Computed values

crystal & space group & system & method & remark & gallium-69 contact hyperfine constant [MHz] & dipolar hyperfine coupling T(⁶⁹Ga) (A∥ = A$_{iso}$ + 2T) [MHz] \\
\hline
zinc blende gallium(III) arsenide & F$\bar{4}$3m, cubic & Os substitutional on Ga, charge 0, spin 1/2, about C3v symmetry, nucleus: Ga with 4 As at 2.45 Å, 7.96 Å from the atom with the most spin, mean of 3 alike & PBEsol on HSE06 geometries & sensitive to the k-mesh; rough, as it's sensitive to the k-mesh; the isotropic part lacks core polarization & 46.5 & 1.09 \\
alpha-gallium(III) nitride & - & complex formed by a Sc substitutional on Ga and a Ga vacancy, charge -1, spin 1, about Cs symmetry, nucleus: Ga with 4 N at 1.88 to 1.97 Å, 3.85 Å from the atom with the most spin & HSE06 & the isotropic part lacks core polarization & -4.57 & 0.20 \\
monoclinic gallium(III) oxide & - & complex formed by a Cl substitutional on O and a Li substitutional on Ga, charge 0, spin 1/2, on the Ga site with 4 O at a mean 1.84 Å and the O site with 3 Ga at a mean 1.91 Å, about C1 symmetry, nucleus: Ga with 4 O at 1.83 to 1.86 Å, 3.28 Å from the atom with the most spin & PBEsol on HSE06 geometries & the isotropic part lacks core polarization & -24.4 & 0.73 \\